Zn₃As₂P₄ in P-43m, no. 215 by PET-MAD-S 1.6 (machine-learned potential) -> heat of formation 0.1 eV/atom
AlGaInSb₃ in P3m1, no. 156, neutral Al-on-Ga antisite defect, simulation box of 24 atoms by rev-vdW-DF2 -> calculated gap between the highest occupied and lowest unoccupied levels 0.000 eV
MoWGe₂Si₂ in Cm, no. 8, neutral W-on-Mo antisite defect, 36-atom cell, chemical potentials of the pure elements by r2SCAN meta-GGA (remark: doubtful: it includes the strain energy of another functional's geometry) -> formation energy 0.6 eV
tantalum pentoxide in Cmmm, no. 65, (110) surface, 11.0 Å thick film by RPBE -> electron affinity 4.1 eV [expt.: Ta2O5 (phase not stated): electron affinity 3.3 eV]